compound  symmetry  method  calculated band gap [eV]
Sc4CNS2  #164  DFT-r2SCAN  0.00
HgP2  #33  GW (G₀W₀@r2SCAN)  1.83
Ba2BN2H  #62  DFT-HSE06  3.42
Na2Nb2O5Cl2  #139  DFT-r2SCAN  1.98
Ag3Co(CN)6  P-31m  DFT-HSE06  4.86
Ba2CrO4  P21/c  DFT-HSE06  3.42
K3NiO2  #92  DFT-HSE06  2.69
C36H44  P-1  DFT-HSE06  3.02